Computed values

TiN(001)/m-HfO$_2$(010)/TiN(001) stack with 3.7 extra O atoms per nm², Hf atom (bonded to 5 O at 1.97 to 2.29 Å and 1 F at 2.10 Å; bonded to the added F; 3.0 Å into the monoclinic HfO2(010) from the electrode's outer plane) at interstitial F (2.6 Å into the monoclinic HfO2(010) from the electrode's outer plane) in a stack by LAK ΔSCF on r²SCAN geometries (remark: atoms' shifts narrowly missed their lab check; one small model of the interface; includes a wider rearrangement of the stack; the oxide's binding energies are probably too high) => difference of the Hf 4f binding energy from that of gaseous HfF4 (the solid's counted from the Fermi level, and the gas's from the vacuum level) -8.21 eV